First-principles data

1. CaZr4Ir5 (space group P4/mmm): DFT-r2SCAN average volume of calcium atoms by Bader partitioning 13.2 Å3, average volume of zirconium atoms by Bader partitioning 12.4 Å3, average volume of iridium atoms by Bader partitioning 24.4 Å3
2. C9H20Cl2N2O5Pt (space group P-1): r2SCAN+rVV10 E_f -0.4 eV per atom
3. NpFe (space group Fd-3m): DFT-r2SCAN DOS at the Fermi level 0.77 per eV per atom
4. C5H9NO2 (space group P212121): r2SCAN+rVV10 electron density-of-states effective mass 6.8 m0, effective density of states for electrons at T = 300 K 4.5e+20 per cm³, energy separation between the two lowest conduction bands 0.00 eV, effective mass (holes) 6.2 m0, hole DOS mass mdh 5.0 m0, valence-band effective DOS at 300 K 2.8e+20 per cm³
5. Sc4NbRu5 (space group P4/mmm): DFT-r2SCAN unscreened free-carrier plasma energy ħω_p 5.74 eV, lowest unscreened intraband plasma energy over electric-field directions 4.70 eV, lowest plasmon energy 11.24 eV, solar energy absorption of an opaque layer 43 %, light transmittance τv of a 10 nm layer 25 %, spectral width of the indefinite-permittivity range 0.00 eV
6. CaCu6As2 (space group P4/mmm): DFT-r2SCAN average Ca Bader charge 1.46 e, average Cu Bader charge 0.04 e, average As Bader charge -0.85 e
7. Sr3YZn4 (space group P4/mmm): DFT-r2SCAN plasma frequency ωp 3.76 eV, vF,rms 4.74 ×10⁵ m/s, ρ0 × λ 18.1 ×10⁻¹⁶ Ω m², lowest plasma frequency ωp 1.78 eV, highest plasma frequency ωp in any direction 4.43 eV, electrical resistivity times electron mean free path (ρ·λ) for transport along the best axis 13.3 ×10⁻¹⁶ Ω m²
8. CsPrS2 (space group P6_3/mmc): r2SCAN+rVV10 shifted to the HSE06 gap (remark: 4f levels left out) direct absorption onset at α = 1 μm⁻¹ 3.47 eV, calculated energy difference ΔE (absorption onset minus band gap) 0.39 eV, direct absorption onset at α = 10 μm⁻¹ 3.67 eV, 589 nm absorption coefficient due to k-conserving transitions 0.00 per μm, ideal solar cell efficiency for a 0.5 μm thick absorber with direct absorption only 1.2 %